## InGaZnO4 [P2/m], oxygen-hafnium pair (O_i–Hf_In), Ga and Zn ordered in rows, charge 0, spin 1/2, on the In site with 6 O at a mean 2.19 Å, about Cs symmetry, nucleus: In with 6 O at 2.09 to 2.25 Å, 4.45 Å from the atom with the most spin, mean of 2 alike
r2SCAN on HSE06 geometries results
remark: this charge is never the stable one
NQCC of ¹¹⁵In: 218 MHz
Voronoi atomic spin population ρ: 0.002 electrons